Calculated properties

With DFT-HSE06, we obtain for a pair made of substitutional As on the Si site and substitutional Al on the Si site in α-quartz SiO2 (lowest-energy structure taken separately for each charge) (remark: the supercell may bias an open shell's anisotropy; not checked against measurements) a lowest diagonal component of the elastic dipole tensor in its principal axes, for charge state +1 and a Fermi level at the valence band edge (positive if it swells the crystal) of -1.2 eV, an elastic dipole tensor, middle principal component, q = +1, EF at VBM, positive if the defect expands the lattice of -0.1 eV and a largest principal elastic dipole component, q = +1, Fermi level referenced to and set at the VBM (positive sign for lattice dilation) of 2.5 eV.
With DFT-HSE06, we obtain for a pair made of substitutional Sn on the Zn site and substitutional Cu on the Zn site in wurtzite ZnO (P6_3mc) (lowest-energy structure taken separately for each charge) (remark: not checked against measurements) a lowest diagonal component of the elastic dipole tensor in its principal axes, for charge state +1 and a Fermi level at the valence band edge (positive if it swells the crystal) of 6.5 eV, an elastic dipole tensor, middle principal component, q = +1, EF at VBM, positive if the defect expands the lattice of 13.0 eV and a largest principal elastic dipole component, q = +1, Fermi level referenced to and set at the VBM (positive sign for lattice dilation) of 14.8 eV.
Calculations on a pair made of substitutional C on the O site and substitutional C on the Al site in α-Al2O3 (R-3c) (lowest-energy structure taken separately for each charge) with DFT-r2SCAN (remark: the supercell may bias an open shell's anisotropy; not checked against measurements) yield an algebraically smallest eigenvalue of Pij, the elastic dipole tensor, in the 0 charge state (positive if the crystal expands) of -2.1 eV, a middle principal value of the elastic dipole tensor Pij at q = 0 (positive = expands the crystal) of 2.1 eV and a maximum eigenvalue of the elastic dipole tensor Pij for q = 0 (positive = expansive) of 13.5 eV.
Calculations on substitutional Ti on the B site in c-BAs (lowest-energy structure taken separately for each charge) with DD-r2SCAN (remark: not checked against measurements) yield an algebraically smallest eigenvalue of Pij, the elastic dipole tensor, in the 0 charge state (positive if the crystal expands) of 17.6 eV, a middle principal value of the elastic dipole tensor Pij at q = 0 (positive = expands the crystal) of 17.6 eV and a maximum eigenvalue of the elastic dipole tensor Pij for q = 0 (positive = expansive) of 21.6 eV.
With DFT-HSE06, we obtain for a pair made of interstitial Li and substitutional Sr on the Hf site in monoclinic HfO2 (P2_1/c) (lowest-energy structure taken separately for each charge) (remark: not checked against measurements) a lowest diagonal component of the elastic dipole tensor in its principal axes, for charge state -1 and a Fermi level at the valence band edge (positive if it swells the crystal) of 15.6 eV, an elastic dipole tensor, middle principal component, q = -1, EF at VBM, positive if the defect expands the lattice of 18.2 eV and a largest principal elastic dipole component, q = -1, Fermi level referenced to and set at the VBM (positive sign for lattice dilation) of 30.2 eV.
Calculations on a pair made of substitutional Se and substitutional Au in Si-I (lowest-energy structure taken separately for each charge) with DD-r2SCAN yield a lowest diagonal component of the elastic dipole tensor in its principal axes, for charge state -1 and a Fermi level at the valence band edge (positive if it swells the crystal) of 4.1 eV, an elastic dipole tensor, middle principal component, q = -1, EF at VBM, positive if the defect expands the lattice of 5.3 eV and a largest principal elastic dipole component, q = -1, Fermi level referenced to and set at the VBM (positive sign for lattice dilation) of 5.3 eV.
With DFT-HSE06, we obtain for a pair made of substitutional S and substitutional C in diamond-cubic Ge (lowest-energy structure taken separately for each charge) an algebraically smallest eigenvalue of Pij, the elastic dipole tensor, in the 0 charge state (positive if the crystal expands) of -14.9 eV, a middle principal value of the elastic dipole tensor Pij at q = 0 (positive = expands the crystal) of -14.9 eV and a maximum eigenvalue of the elastic dipole tensor Pij for q = 0 (positive = expansive) of 5.2 eV.
Calculations on In on Zn's site next to a vacancy of Zn in zinc-blende ZnS (F-43m) (in the lowest form on its migration path) with DFT-HSE06 (remark: a rival form or path lies close; not checked against measurements) yield a lowest diagonal component of the elastic dipole tensor in its principal axes, for charge state -1 and a Fermi level at the valence band edge (positive if it swells the crystal) of 0.3 eV, an elastic dipole tensor, middle principal component, q = -1, EF at VBM, positive if the defect expands the lattice of 0.8 eV and a largest principal elastic dipole component, q = -1, Fermi level referenced to and set at the VBM (positive sign for lattice dilation) of 1.1 eV.
Calculations on interstitial Ar in wurtzite BeO (P63mc) (in the lowest form on its migration path) with DFT-HSE06 (remark: a rival form or path lies close; not checked against measurements) yield an algebraically smallest eigenvalue of Pij, the elastic dipole tensor, in the 0 charge state (positive if the crystal expands) of 24.1 eV, a middle principal value of the elastic dipole tensor Pij at q = 0 (positive = expands the crystal) of 24.1 eV and a maximum eigenvalue of the elastic dipole tensor Pij for q = 0 (positive = expansive) of 48.3 eV.
With DFT-HSE06, we obtain for La on Hf's site next to W on Hf's site in HfZrO4 (Pc) (an ordered alloy, in its lowest form at each charge) (remark: the supercell may bias an open shell's anisotropy; not checked against measurements) a lowest diagonal component of the elastic dipole tensor in its principal axes, for charge state -1 and a Fermi level at the valence band edge (positive if it swells the crystal) of 12.0 eV, an elastic dipole tensor, middle principal component, q = -1, EF at VBM, positive if the defect expands the lattice of 15.5 eV and a largest principal elastic dipole component, q = -1, Fermi level referenced to and set at the VBM (positive sign for lattice dilation) of 21.5 eV.
Calculations on substitutional Re on the Sn site in tetragonal rutile SnO2 (lowest-energy structure taken separately for each charge) with DD-r2SCAN (remark: the supercell may bias an open shell's anisotropy; not checked against measurements) yield a lowest diagonal component of the elastic dipole tensor in its principal axes, for charge state +1 and a Fermi level at the valence band edge (positive if it swells the crystal) of -8.0 eV, an elastic dipole tensor, middle principal component, q = +1, EF at VBM, positive if the defect expands the lattice of -5.7 eV and a largest principal elastic dipole component, q = +1, Fermi level referenced to and set at the VBM (positive sign for lattice dilation) of -2.4 eV.
Calculations on interstitial Ca in ZrSiO4 (I4_1/amd) (at the lowest point of the migration energy curve) with DFT-r2SCAN (remark: not checked against measurements) yield a lowest diagonal component of the elastic dipole tensor in its principal axes, for charge state +2 and a Fermi level at the valence band edge (positive if it swells the crystal) of 9.4 eV, an elastic dipole tensor, middle principal component, q = +2, EF at VBM, positive if the defect expands the lattice of 24.4 eV and a largest principal elastic dipole component, q = +2, Fermi level referenced to and set at the VBM (positive sign for lattice dilation) of 30.2 eV.